Simulation summary

Formula & Symmetry & System & Method & Remark & Combined contribution of all hydrogen atoms to the net spin magnetisation [electrons] & Combined contribution of all hafnium atoms to the net spin magnetisation [electrons] & Combined contribution of all oxygen atoms to the net spin magnetisation [electrons] & Combined contribution of all silicon atoms to the net spin magnetisation [electrons] & Combined contribution of all zirconium atoms to the net spin magnetisation [electrons] \\
\hline
ordered Hf0.5Zr0.5O2 & No. 7 & hydrogen-silicon pair (H_i–Si_Hf), polar orthorhombic phase, Hf and Zr in alternate (001) planes, charge 0, spin 1/2, about C1 symmetry & HSE06 & this charge is never the stable one & 0.22 & 0.01 & 0.35 & 0.39 & 0.02 \\